r²SCAN+rVV10 run on Y2CoC (space group #71) finished: number of electrons in occupied 4d states per Y atom = 2.0, occupied Y 4d band center relative to the Fermi level = -1.90 eV, number of electrons in occupied 3d states per Co atom = 7.7, occupied Co 3d band center relative to the Fermi level = -2.42 eV, number of electrons in occupied 2p states per C atom = 3.4, occupied C 2p band center relative to the Fermi level = -3.56 eV
r²SCAN+rVV10 run on C8H6O6Pb (space group #2) finished: number of electrons in occupied 6s states per Pb atom = 1.9, occupied Pb 6s band center relative to the valence band maximum = -5.46 eV, number of electrons in occupied 6p states per Pb atom = 0.9, occupied Pb 6p band center relative to the valence band maximum = -3.60 eV, number of electrons in occupied 1s states per H atom = 0.5, occupied H 1s band center relative to the valence band maximum = -6.59 eV
r2SCAN meta-GGA run on Ti3Cu2Ga (space group #123) finished: number of electrons in occupied 3d states per Ti atom = 3.0, occupied Ti 3d band center relative to the Fermi level = -1.69 eV, number of electrons in occupied 3d states per Cu atom = 9.6, occupied Cu 3d band center relative to the Fermi level = -3.39 eV, number of electrons in occupied 4s states per Ga atom = 1.1, occupied Ga 4s band center relative to the Fermi level = -7.04 eV
r2SCAN meta-GGA run on Ni12CuGa3 (space group #123) finished: number of electrons in occupied 3d states per Ni atom = 8.8, occupied Ni 3d band center relative to the Fermi level = -1.99 eV, number of electrons in occupied 3d states per Cu atom = 9.7, occupied Cu 3d band center relative to the Fermi level = -3.10 eV, number of electrons in occupied 4s states per Ga atom = 1.3, occupied Ga 4s band center relative to the Fermi level = -7.58 eV
r²SCAN+U run on Zn2FeRh3O8 (space group R-3m) finished: number of electrons in occupied 2p states per O atom = 5.1, occupied O 2p band center relative to the valence band maximum = -4.73 eV
r2SCAN meta-GGA run on LaRhIrO6 (space group P-31c) finished: number of electrons in occupied 5d states per La atom = 1.0, occupied La 5d band center relative to the valence band maximum = -4.14 eV, number of electrons in occupied 4f states per La atom = 0.2, occupied La 4f band center relative to the valence band maximum = -2.80 eV, number of electrons in occupied 4d states per Rh atom = 7.0, occupied Rh 4d band center relative to the valence band maximum = -2.84 eV
r²SCAN+rVV10 run on C5H12ClNO (space group #14) finished: number of electrons in occupied 2p states per N atom = 3.9, occupied N 2p band center relative to the valence band maximum = -7.02 eV, number of electrons in occupied 3p states per Cl atom = 5.7, occupied Cl 3p band center relative to the valence band maximum = -0.53 eV
r²SCAN+rVV10 run on SrThP2S8 (space group #135) finished: number of electrons in occupied 6d states per Th atom = 2.2, number of electrons in occupied 5f states per Th atom = 0.6, occupied Th 5f band center relative to the valence band maximum = -1.44 eV, number of electrons in occupied 3p states per P atom = 2.8, number of electrons in occupied 3p states per S atom = 4.6, occupied S 3p band center relative to the valence band maximum = -2.09 eV
r2SCAN meta-GGA run on Mg2Zr (space group #139) finished: number of electrons in occupied 4d states per Zr atom = 3.5, occupied Zr 4d band center relative to the Fermi level = -1.27 eV
r²SCAN+rVV10 run on AgSn3Se4 (space group I4/mmm) finished: number of electrons in occupied 4d states per Ag atom = 9.9, occupied Ag 4d band center relative to the Fermi level = -3.69 eV, number of electrons in occupied 5s states per Sn atom = 1.8, occupied Sn 5s band center relative to the Fermi level = -6.18 eV, number of electrons in occupied 5p states per Sn atom = 1.8, number of electrons in occupied 4p states per Se atom = 4.5
r2SCAN meta-GGA run on Cu3InS4 (space group #121) finished: number of electrons in occupied 3d states per Cu atom = 9.6, occupied Cu 3d band center relative to the Fermi level = -2.37 eV, number of electrons in occupied 5s states per In atom = 1.0, occupied In 5s band center relative to the Fermi level = -6.77 eV, number of electrons in occupied 5p states per In atom = 1.6, number of electrons in occupied 3p states per S atom = 4.8
r2SCAN meta-GGA run on La2Pt3AlSi4 (space group #115) finished: number of electrons in occupied 5d states per La atom = 2.3, occupied La 5d band center relative to the Fermi level = -2.94 eV, number of electrons in occupied 4f states per La atom = 0.2, occupied La 4f band center relative to the Fermi level = -2.11 eV, number of electrons in occupied 5d states per Pt atom = 8.9, occupied Pt 5d band center relative to the Fermi level = -4.33 eV
r²SCAN+rVV10 run on K7O2I3 (space group #65) finished: number of electrons in occupied 3p states per K atom = 6.0, occupied K 3p band center relative to the valence band maximum = -14.18 eV, number of electrons in occupied 2p states per O atom = 5.4, occupied O 2p band center relative to the valence band maximum = -0.51 eV, number of electrons in occupied 5p states per I atom = 5.7, occupied I 5p band center relative to the valence band maximum = -3.63 eV
r²SCAN+U run on MnV2O5 (space group #63) finished: number of electrons in occupied 3d states per Mn atom = 5.1, occupied Mn 3d band center relative to the valence band maximum = -2.68 eV, number of electrons in occupied 3d states per V atom = 2.9, occupied V 3d band center relative to the valence band maximum = -3.54 eV, number of electrons in occupied 2p states per O atom = 5.0, occupied O 2p band center relative to the valence band maximum = -4.22 eV
r2SCAN meta-GGA run on YPdGe2 (space group R-3m) finished: number of electrons in occupied 4d states per Y atom = 2.2, occupied Y 4d band center relative to the Fermi level = -2.90 eV, number of electrons in occupied 4d states per Pd atom = 9.2, occupied Pd 4d band center relative to the Fermi level = -4.08 eV, number of electrons in occupied 4s states per Ge atom = 1.4, occupied Ge 4s band center relative to the Fermi level = -9.16 eV
r²SCAN+U run on Ba2TaWO6 (space group #225) finished: number of electrons in occupied 2p states per O atom = 5.0, occupied O 2p band center relative to the valence band maximum = -4.59 eV